Calculated properties

When Zn7Ag5Y [Imm2, #44] is calculated with DFT-r2SCAN, the Zn–Zn nearest-neighbor distance is 2.58 angstrom, the Ag–Zn nearest-neighbor distance is 2.62 angstrom and the Y–Zn nearest-neighbor distance is 3.12 angstrom.

When Ba4N2HI [R-3m] is calculated with r2SCAN+rVV10, the Ba–N nearest-neighbor distance is 2.78 angstrom, the Ba–H nearest-neighbor distance is 3.02 angstrom and the Ba–I nearest-neighbor distance is 3.61 angstrom.

When RbFeBr3 [P-1] is calculated with r2SCAN+U+rVV10, the Fe–Br nearest-neighbor distance is 2.43 angstrom and the Rb–Br nearest-neighbor distance is 3.40 angstrom.

When InAg4Sc [P6/mmm, #191] is calculated with DFT-r2SCAN, the Ag–Ag nearest-neighbor distance is 2.72 angstrom and the Sc–In nearest-neighbor distance is 2.99 angstrom.

When RhIrB2O6 [R-3, #148] is calculated with DFT-r2SCAN, the B–O nearest-neighbor distance is 1.37 angstrom, the Ir–O nearest-neighbor distance is 2.05 angstrom and the Rh–O nearest-neighbor distance is 2.05 angstrom.

When LaFeGa4 [Cmcm] is calculated with DFT-r2SCAN, the Fe–Ga nearest-neighbor distance is 2.38 angstrom, the Ga–Ga nearest-neighbor distance is 2.56 angstrom and the La–Ga nearest-neighbor distance is 3.07 angstrom.

We ran DFT-r2SCAN on Na2LuMoO4(PO4) [Ibca] and found that its P–O nearest-neighbor distance is 1.53 angstrom, its Mo–O nearest-neighbor distance is 1.75 angstrom, its Lu–O nearest-neighbor distance is 2.22 angstrom and its Na–O nearest-neighbor distance is 2.28 angstrom.

We ran r2SCAN+rVV10 on ordered Cs1.5Na0.5BeCl4 [P-3m1, #164] and found that its Be–Cl nearest-neighbor distance is 1.97 angstrom, its Na–Cl nearest-neighbor distance is 2.74 angstrom and its Cs–Cl nearest-neighbor distance is 3.36 angstrom.